DFT results

crystal, space group, theory, calculated bandgap energy [eV], experimental value
BiNbS2, P-6m2, r2SCAN+rVV10, 0.00, -
scheelite-type AgTcO4, -, hybrid DFT (HSE06), 2.74, -
ordered Mg0.5Zn0.5Te, No. 122, hybrid DFT (HSE06), 2.79, -
Pt3ZnGa8, No. 221, DFT (PBEsol), 0.00, -
Rb2SrBeI6, Cmc21, DFT (r2SCAN), 4.49, -
Sn3IrBO3, No. 146, hybrid DFT (HSE06), 1.87, -
Ga(NH3)H3, No. 147, HSE06+D3, 6.43, -
K3Na3(NO2)Br5, No. 8, hybrid DFT (HSE06), 4.71, -
Hf2Ta3Se2, No. 139, vdW-DF3-opt2, 0.00, -
Ti2O3S, No. 5, hybrid DFT (HSE06), 1.43, -
K2NbSbO6, No. 139, DFT (r2SCAN), 2.39, -
AgSbTe2, R-3m, r2SCAN+rVV10, 0.00, "AgSbTe2 (rocksalt, Fm-3m): band gap 0.01 eV"